Computed values

Ta2NiAl3 (R-3m) / LDA / density of states within about 0.2 eV of the Fermi energy 0.519 states/eV per atom